{"compound": "thermal ALD of NiSi on Ni/Si-terminated NiSi(010) (axes b < a < c) from Ni(PF3)4, then SiH2Cl2", "system": "doses: 10 Pa for 2 s then 100 Pa for 10 s, with 5 s purges", "method": "a mean-field microkinetic model on rev-vdW-DF2 (worse than guessing on published processes)", "remark": "this model missed its lab check; no growth of NiSi; that may be false, as this functional puts deposition too far uphill", "net Ni loading per cycle at T = 400 °C [atoms/nm²]": 0.00, "net Si loading per cycle at T = 400 °C [atoms/nm²]": 0.00}
{"compound": "thermal ALD of Ni on Ni(111) from Ni(dmap)2, then (CH3)2NNH2", "system": "doses: 10 Pa for 2 s then 100 Pa for 10 s, with 5 s purges, dmap: 1-dimethylamino-2-propoxide", "method": "a mean-field microkinetic model on rev-vdW-DF2 (worse than guessing on published processes)", "remark": "this model missed its lab check; may miss an oxide, with no Hubbard U; the model has no sink for the precursor's carbon, so any that stays limits growth; no growth of Ni, with solid C favoured; that may be false, as this functional puts deposition too far uphill", "net Ni loading per cycle at T = 100 °C [atoms/nm²]": 0.00}